Simulation summary

According to r²SCAN + one-dimensional multiphonon theory with HSE06 coupling, a vacancy of N next to a vacancy of Si in beta-Si3N4 in P63/m (on the N site with 3 Si neighbours at a mean 1.73 Å, net spin 1 μB at charge 0 and 0 μB at charge -1, in a metastable form at charge -1) (remark: from an extrapolated curve; other routes probably dominate; such values missed their lab check badly, and real capture can be far faster) has a direct non-radiative multiphonon capture cross-section for holes at 300 K, defect initially in charge state -1 of 1.1e-16 cm². At the rev-vdW-DF2 level, CoCp adsorbed on Si-terminated CoSi2(111) precovered with 2.0 Co(Cp) per nm² (lateral cell area: 1.49 nm²) shows a Bader net charge Q_ads of 0.03 e, a work function change upon adsorption, ΔΦ of -0.05 eV and a top harmonic vibrational frequency of the adsorbed species of 3149 cm^-1. At the ωB97M-V//ωB97X-D3(BJ) level, the gas-phase dissociation Ir(acac)(chd)⁻ → Ir(chd)⁻ + acac (acac: acetylacetonato, chd: 1,3-cyclohexadiene) (remark: not checked against measurements) shows a fragmentation energy at 0 K of 4.62 eV. According to LAK on r²SCAN geometries, an O atom (bonded to 2 Ga and 1 Zn; 3.18 Å from the defect) at an O vacancy holding one H (charge +1; as H on metal; the missing O was bonded to 2 Ga and 1 Zn; nearest metals Ga at 1.8 Å, Ga at 2.0 Å, Zn at 2.7 Å, Zn at 2.9 Å and Zn at 3.2 Å) in a-InGaZnO4 (cooling rate 3 K/ps) (remark: such values missed their lab check; a learned potential made the glass) has a C_Q(¹⁷O) of 4.30 MHz. At the r²SCAN-D4//ωB97X-D3(BJ) level, the gas-phase dissociative ionization e⁻ + WF4 → WF3 + F⁺ + 2 e⁻ (remark: not checked against measurements; a ground state's spin is unsure) shows a thermochemical threshold at 0 K of 23.08 eV. According to PBEsol ΔSCF on r²SCAN+rVV10 geometries, an N atom (in a molecule with no bond to the surface; bonded to 2 C and Si; accepting an H bond from O) of intact adsorbed SiMe3(NMe2) on amorphous SiO2 with 4.1 OH groups/nm² (adsorbate coverage of 0.69 per nm²) (remark: its lab check passed, but had no case like this; one small patch, and a learned potential made the glass; the surface is metastable, as it has a lower form) has a N 1s core ionization energy (relative to the vacuum level of the surface with no adsorbate, calibrated using one experimental peak) of 404.62 eV. At the rev-vdW-DF2 level, the reaction CH3O* → HCHO* + H* on Si-terminated PtSi(011) (axes b < a < c) (remark: this method missed its lab check) shows an E_TS − E_IS, with the adsorbed reactant as initial state of 1.36 eV. According to ωB97X-D3(BJ), gaseous GaMe2(NMe2) (name: (dimethylamido)dimethylgallium) has an energy of zero-point vibrations of 4.200 eV. According to r²SCAN+rVV10, Cu_As in As2Se3 in C2/m (4i Wyckoff site, 6 Se neighbours, mean distance 2.68 Å) (remark: this charge state isn't settled) has a d_NN(Cu–Se) at q = 0 of 2.36 Å and a distance of the Cu atom from the lattice site, charge 0 of 0.14 Å. According to r²SCAN + T-matrix and Boltzmann transport, Si_i in C in Fd-3m (neutral defect with 2 unpaired electrons, concentration 1 × 10²⁰ cm⁻³) (remark: this method missed its lab check; leaves out scattering by the defect's spin or reorientation) has a lattice thermal conductivity at 300 K with defect scattering from force-constant changes only (defect mass neglected) of 605 W m⁻¹ K⁻¹. According to scalar-relativistic LDA, an isolated pair of neutral Pd and Sn atoms (lowest electronic state found, classical scattering by the repulsive part of the potential, by centre-of-mass energy) (remark: not checked against measurements) has a diffusion cross section at 100 eV of 5.26 Å², a diffusion cross section at 300 eV of 3.44 Å², a diffusion cross section at 1000 eV of 1.93 Å² and a diffusion cross section at 3000 eV of 1.06 Å². According to rev-vdW-DF2//r²SCAN+rVV10, the reaction [C4H9S]* + MoO2Cl2 → Cl* + [C4H9S]MoO2Cl at a full inhibitor layer of butanethiol (bound by BuSH + OH* → C4H9S* + H2O; 4.1 per nm²) on amorphous WO3 with 4.1 × 10¹⁴ OH/cm² (model of W native oxide) (slab cell with a surface area of 1.46 nm²) (remark: not checked against measurements; one patch of a glass that a learned potential made; the separated products may be too high) has a reaction energy between isolated reactants and isolated products of 0.38 eV. According to B3LYP-D4/C-PCM, the Ga-Sb bond-breaking step in wet etching of GaSb (modeled by the Ga(OH)2(H2O)-SbH2 cluster) by liquid water (hydrolysis in pure water, 3 additional explicit water molecules) (remark: this method missed its lab check; the metal has fewer neighbors than in many solids, so may react far more easily than its film; the metal may hold too few waters; ωB97M-V's barriers on metals are below measured ones) has a Gibbs free energy rise ΔG (25 °C, between the two barrier-defining points of ωB97M-V) of 100.3 kJ mol⁻¹. At the r²SCAN+rVV10 level, antipolar orthorhombic (Pbca) HfO2 with Sm on 6.25% of the cation sites and compensating vacancies on 1.56% of the O sites (stress-free, one quasi-random Hf30Sm2O63 cell) shows an average AIM (Bader) charge of Sm of 2.21 e, an average AIM (Bader) charge of Hf of 2.73 e and an average AIM (Bader) charge of O of -1.37 e. At the r²SCAN+rVV10//rev-vdW-DF2 level, Hf(HCl)NCl2 on Hf/N-terminated HfN(100) (remark: the same calculation in rev-vdW-DF2 missed its lab check) shows a ΔE_f [Hf(s), HCl(g), NH3(g), H2(g) reference] of -6.61 eV. At the LAK + Boltzmann transport with a constant mean free path level, half-Heusler MgNiSb (r2SCAN-optimized geometry) (remark: not checked against measurements) shows a transverse orbital magnetoresistance Δρ/ρ at Bλ = 100 T nm (averaged over three axes) of 0.60 %, a transverse orbital magnetoresistance Δρ/ρ at Bλ = 1000 T nm (averaged over three axes) of 18 %, a three-axis-averaged longitudinal orbital magnetoresistance at Bλ = 100 T·nm of 0.62 % and a three-axis-averaged longitudinal orbital magnetoresistance at Bλ = 1000 T·nm of 16 %. According to PBEsol on rescaled r²SCAN geometries, the bound P–vacancy pair, with the vacancy on the Si site, in TiSi2 in Fddd (remark: not checked against measurements; a lower, broken-up form of the interstitial isn't counted) has a log₁₀ c_v for 50% P trapping at 100 °C (c_v in vacancies per host atom) of -75.9, a log₁₀ c_v for 50% P trapping at 400 °C (c_v in vacancies per host atom) of -41.8 and a log₁₀ c_v for 50% P trapping at 800 °C (c_v in vacancies per host atom) of -26.1. According to r²SCAN + Boltzmann transport, Pnma Rh2Si(010) with a flat, clean surface (slab supercell with a 80 Å² surface area per side) (remark: this method missed its lab check on pure metals) has a 1 - p (0 for a specular surface) of 0.442, a resistivity increase due to surface scattering times film thickness, per surface, for thick films, averaged over the direction of current flow of 10.39 μΩ cm nm, a (ρ − ρ_bulk)·d per surface of a thick film, current parallel to [100] of 14.69 μΩ cm nm, a (ρ − ρ_bulk)·d per surface of a thick film, current parallel to [001] of 6.09 μΩ cm nm, a surface diffuseness 1 − p of the unrelaxed structure (0 = fully specular) of 0.473 and a surface-scattering contribution to the resistivity–thickness product per surface, thick-film limit, for fully diffuse scattering (p = 0) of 23.51 μΩ cm nm. At the ωB97M-V//ωB97X-D3(BJ) level, the gas-phase dissociative ionization e⁻ + Si(iBu)Cl3 → Si(iBu)Cl2 + Cl⁺ + 2 e⁻ (remark: not checked against measurements) shows a thermochemical threshold at 0 K of 17.84 eV. According to HISS + transition-state theory with a kT/h prefactor, near-interfacial V_O in an amorphous Al2O3/InGa3Zn2O8 bilayer, both layers amorphous (0.8 Å into the amorphous InGa3Zn2O8 from interface 2, total charge +2, reaction: H in the O vacancy + H on a nearby anion → the vacancy + H2) (remark: one path at one site in one model; not checked against measurements) has a log10 of the ZPE-corrected reverse rate constant in s⁻¹ at 125 °C of -3.1 and a log10 of the ZPE-corrected reverse rate constant in s⁻¹ at 400 °C of 3.7. According to r²SCAN-D4//ωB97X-D3(BJ), the gas-phase silylation TiF4 + SiH2Cl2 → Ti(SiHCl2)F3 + HF (remark: not checked against measurements; the saddle lies below the separated products) has an activation enthalpy at 298 K relative to the separated reactants on the singlet surface of 197.6 kJ mol⁻¹. At the DFT-r2SCAN level, the bcc Mo(110) / 15 atomic planes of Ta-terminated rock-salt TaN(111) / bcc Mo(110) junction (listed from the bottom up, matched at 6:5:6 surface cells, strained by up to 0.9%, each crystal's close-packed rows turned from the last one's by 19° then 19°) (remark: an idealized interface; a layer is distorted or partly rebuilt) shows an areal Bader charge density of the bottom Mo of -1.9 e/nm², a total Bader net charge of the TaN divided by cross-sectional area of 3.7 e/nm² and an electrons lost per unit area by the upper Mo (Bader analysis, negative if gained) of -1.9 e/nm². According to r²SCAN ΔSCF, an O atom (of a hydroxyl; neighbours Zn at 1.98 Å (which has 4 O), Zn at 2.04 Å (4 O); H at 0.968 Å; 0.97 Å from the defect) at an O vacancy holding two H (charge +2; as one H on metal and a hydroxyl; the missing O was bonded to 2 Ga and 1 Zn; nearest metals Ga at 1.4 Å, Zn at 1.9 Å, Ga at 2.3 Å, Zn at 3.6 Å and Zn at 3.6 Å) in amorphous Ga-Zn-O with Ga:Zn = 1:5 (remark: a learned potential made the glass; includes a lasting rearrangement of the glass; without the cell's charged background, about 0.2 eV higher per unit of positive charge) has an O 1s XPS binding energy shift vs. the mean over O atoms in the defect-free film of 1.11 eV. According to harmonic transition-state theory on optB88-vdW//rev-vdW-DF2, the dissociation of adsorbed CH2CCH2 into adsorbed CH2CCH and H on Mo(321) (remark: the same calculation in rev-vdW-DF2 missed its lab check on barriers) has a log10(k_f/s⁻¹) at 200 °C of 9.8, a log10(k_f/s⁻¹) at 300 °C of 10.4, a log10(k_f/s⁻¹) at 400 °C of 10.8, a log10 k_b (s⁻¹ per site, unit coverages) at 300 °C of 2.5 and a log10 of the fraction of gas-phase collisions with the surface that lead to reaction at 300 °C of 0.0. At the HSE06-D3(BJ)//r²SCAN+rVV10 level, the reaction O-AlEt2* + H2O → O-AlEt(OH)* + C2H6 (co-reactant's ligand exchange; following O-H* + AlEt3 → O-AlEt2* + C2H6; the grafted Al is bonded to one O and one OH of the surface) on hydroxylated α-Al2O3(0001) with 15.3 bridging OH/nm² (lateral cell area of 1.37 nm²) (remark: r2SCAN+rVV10 missed its lab check on barriers) shows a forward reaction barrier from the adsorbed state of 0.79 eV, an E_TS relative to separated reactants of 0.13 eV and a reverse reaction barrier relative to the adsorbed product state of 2.12 eV. According to HSE06 ΔSCF on r²SCAN geometries, S on Si's site next to Sb on Si's site in diamond cubic Si in Fd-3m (charge +1, atom: Sb with 3 Si at 2.55 Å and 1 S at 3.23 Å, part of the defect) (remark: such values missed their lab check, which had only other elements; one k-point can split like atoms by about 0.3 eV) has a Sb 3d core-level shift with respect to Sb_Si in the +1 charge state of -0.97 eV. At the ωB97M-V//ωB97X-D3(BJ) level, gaseous GaMe(OH2) (name: aqua(methyl)gallium) (remark: not checked against measurements; more diffuse functions might bind the anion more; the ion is at best metastable; a dipole-bound anion wouldn't show in this basis) shows an electron affinity (adiabatic, anion in loosely held pieces) of -0.02 eV. At the ωB97M-V//ωB97X-D3(BJ) level, gaseous Ni(tmeda)Cl (tmeda: tetramethylethylenediamine) shows a multiplicity of the most stable spin state of 2. According to DFT-r2SCAN, an O atom (bonded to 2 In and 2 Ga; to 1 In and 2 Ga without the defect; 2.84 Å from the defect) at an O vacancy (charge 0; the missing O was bonded to 3 In and 1 Ga; nearest metals Ga at 1.5 Å, In at 1.8 Å, In at 2.4 Å, In at 3.3 Å and Ga at 3.3 Å) in amorphous In-Ga-O with In:Ga = 3:1 (remark: such values missed their lab check; a learned potential made the glass) has a C_Q(¹⁷O) of 3.58 MHz and an electric field gradient asymmetry parameter of 0.30. According to PBEsol + Boltzmann transport with a constant mean free path, YPt2Si2 in I4/mmm (r2SCAN-optimized geometry) (remark: not checked against measurements) has a transverse orbital magnetoresistance Δρ/ρ at Bλ = 100 T nm (averaged over three axes) of 0.84 %, a transverse orbital magnetoresistance Δρ/ρ at Bλ = 1000 T nm (averaged over three axes) of 31 %, a three-axis-averaged longitudinal orbital magnetoresistance at Bλ = 100 T·nm of 0.30 % and a three-axis-averaged longitudinal orbital magnetoresistance at Bλ = 1000 T·nm of 10 %. According to optB88-vdW//PBE0-D3(BJ), the gas-phase reaction CH2NCCH → CH2N + CHC (remark: not checked against measurements) has a Δ_rH(298 K) of 456.5 kJ mol⁻¹. According to DFT-r2SCAN, an O atom (bonded to 1 In and 3 Zn; 3.48 Å from the defect) at interstitial H (charge -1; as a hydroxyl; nearest metals Zn at 2.5 Å, Zn at 2.5 Å, In at 2.5 Å, Zn at 2.6 Å and Zn at 2.8 Å) in amorphous In-Zn oxide (In:Zn = 1:2) (remark: not checked against measurements; a learned potential made the glass; metals trap two of the electrons, and in HSE06 such forms are almost never as stable as charge +1; without the cell's charged background, about 0.2 eV higher per unit of positive charge; with the core hole its sign may differ) has an initial-state contribution to the O 1s binding energy shift from the average over O atoms in the defect-free film of -0.01 eV and an initial-state oxygen 1s core-electron binding energy minus that of the same atom without the defect of 0.14 eV.